DFT results

r2SCAN+rVV10 run on CO2 adsorbed on the clean m-HfO2(001) surface, non-dissociative adsorption, θ = 0.95 nm⁻² (remark: the surface is metastable, as it has a lower form) finished: shortest bond from adsorbate C to surface Hf = 2.65 Å, shortest bond from adsorbate O to surface Hf = 2.28 Å, shortest bond from adsorbate C to surface O = 1.30 Å, largest C-O bond length change upon adsorption = 0.147 Å